Simulation summary

compound & symmetry & system & method & remark & calculated widest gap near the Fermi level [eV] & calculated gap between filled and empty levels [eV] \\
\hline
Pt₂S₃Se & - & two-dimensional structure & GFN1-xTB (tight binding) & - & 1.301 & 1.301 \\
CaCuF₅ & C2/c & - & WC & not the ground state; doubtful: the moment doesn't fit the electron count, so bands are partly filled on this k-mesh & 5.600 & 0.000 \\